gaseous Al(CH2tBu)Cl2, name: dichloro(neopentyl)aluminium / ωB97M-V without VV10//ωB97X-D3(BJ) / dipole moment μ 2.76 D